Computed values

We ran r2SCAN on rhodium dissolved at low concentration in WC-type MoN (remark: it replaces Mo; with a chemical potential of 0.0 eV for the replaced atom) and found that its dissolution energy from the elemental solute is 1.35 eV.
When iridium dissolved at low concentration in Co1 P1 W1 (No. 62) is calculated with r2SCAN (remark: it replaces Co; with a chemical potential of -0.25 eV for the replaced atom), the dissolution energy from the elemental solute is 0.25 eV.
We ran r2SCAN on silicon dissolved at low concentration in Te4 V3 (No. 12) (remark: it replaces V; with a chemical potential of -0.92 eV for the replaced atom) and found that its dissolution energy from the elemental solute is 0.94 eV.
When aluminum dissolved at low concentration in Sn3 Sr1 (No. 166) is calculated with r2SCAN (remark: it replaces Sn; with a chemical potential of 0.0 eV for the replaced atom), the dissolution energy from the elemental solute is 0.51 eV.
We ran r2SCAN on gallium dissolved at low concentration in hexagonal Mn3Ge (remark: it replaces Ge; with a chemical potential of -0.48 eV for the replaced atom) and found that its dissolution energy from the elemental solute is -0.62 eV.
We ran r2SCAN on a dilute Mn solute in UAu2 (P6/mmm) (remark: it replaces Au; with a chemical potential of -0.72 eV for the replaced atom) and found that its dissolution energy from the elemental solute is 0.21 eV.
When a dilute Mn solute in epsilon-Cu3Sn (Pmmn) is calculated with r2SCAN (remark: it replaces Sn; with a chemical potential of 0.0 eV for the replaced atom), the dissolution energy from the elemental solute is 0.00 eV.
We ran r2SCAN on a dilute Hf solute in Zr5Sb3S (P63/mcm) (remark: it replaces Zr; with a chemical potential of -0.96 eV for the replaced atom) and found that its dissolution energy from the elemental solute is -0.52 eV.
We ran r2SCAN on a dilute Si solute in SrNiSn3 (I4mm) (remark: it replaces Sn; with a chemical potential of -0.03 eV for the replaced atom) and found that its dissolution energy from the elemental solute is 0.23 eV.
When tin dissolved at low concentration in V2AlC MAX phase is calculated with r2SCAN (remark: it replaces Al; with a chemical potential of -0.67 eV for the replaced atom), the dissolution energy from the elemental solute is 0.05 eV.
When a dilute substitutional nitrogen impurity at the boron site in B2 Nb3 (No. 127) is calculated with r2SCAN (remark: with a chemical potential of -1.78 eV for the replaced atom), the dissolution energy from the elemental solute is -0.79 eV.
We ran r2SCAN on copper dissolved at low concentration in ordered Zr0.5Ti0.5N (No. 123) (remark: it replaces Ti; with a chemical potential of -2.86 eV for the replaced atom) and found that its dissolution energy from the elemental solute is 0.72 eV.
When aluminum dissolved at low concentration in ε-Fe2N is calculated with r2SCAN (remark: it replaces Fe; with a chemical potential of -0.04 eV for the replaced atom), the dissolution energy from the elemental solute is -0.65 eV.
When a dilute Al solute in stannite Cu2HgSnSe4 (I-42m) is calculated with r2SCAN (remark: it replaces Sn; with a chemical potential of -0.57 eV for the replaced atom), the dissolution energy from the elemental solute is -1.88 eV.
When silicon dissolved at low concentration in Te4 Zr5 (No. 87) is calculated with r2SCAN (remark: it replaces Te; with a chemical potential of -2.06 eV for the replaced atom), the dissolution energy from the elemental solute is -0.57 eV.
We ran r2SCAN on a dilute Ir solute in Mo (Im-3m) (remark: it replaces Mo) and found that its dissolution energy from the elemental solute is 0.38 eV, its ΔH_sol at saturation is 1.06 eV, its relaxation volume ΔV_rel is -1.3 Å³ per solute atom and its strongest solute–vacancy binding energy among neighboring sites is 0.58 eV.
We ran r2SCAN on silicon dissolved at low concentration in δ-TaN (No. 225) (remark: it replaces Ta; with a chemical potential of -0.6 eV for the replaced atom) and found that its dissolution energy from the elemental solute is -0.02 eV.
We ran r2SCAN on a dilute Sr solute on Cr's site in CrB4 (Pnnm) (remark: with a chemical potential of -1.36 eV for the replaced atom) and found that its dissolution energy from the elemental solute is 10.09 eV.
When copper dissolved at low concentration in N3 Sc1 Ti2 (No. 71) is calculated with r2SCAN (remark: it replaces Ti; with a chemical potential of -2.86 eV for the replaced atom), the dissolution energy from the elemental solute is 1.80 eV.
When a dilute Au solute in Nb (Im-3m) is calculated with r2SCAN (remark: it replaces Nb), the dissolution energy from the elemental solute is -0.80 eV, the ΔH_sol at saturation is -0.17 eV, the relaxation volume ΔV_rel is -2.3 Å³ per solute atom and the strongest solute–vacancy binding energy among neighboring sites is 0.34 eV.
We ran r2SCAN on copper dissolved at low concentration in hexagonal V5Si3 (remark: it replaces V; with a chemical potential of -0.6 eV for the replaced atom) and found that its dissolution energy from the elemental solute is 0.95 eV.
When platinum dissolved at low concentration in cubic TiAl3 is calculated with r2SCAN (remark: it replaces Al; with a chemical potential of -0.22 eV for the replaced atom), the dissolution energy from the elemental solute is -2.76 eV.
We ran r2SCAN on a dilute Al solute in Mg2CoRh5B2 (P4/mbm) (remark: it replaces Co; with a chemical potential of -0.5 eV for the replaced atom) and found that its dissolution energy from the elemental solute is -3.02 eV.
When a dilute Mg solute in Er (P63/mmc) is calculated with r2SCAN (remark: it replaces Er; 4f moments left out), the dissolution energy from the elemental solute is 0.20 eV, the ΔH_sol at saturation is 0.36 eV, the relaxation volume ΔV_rel is -8.0 Å³ per solute atom and the impurity moment μ_imp is 0.1 Bohr magnetons.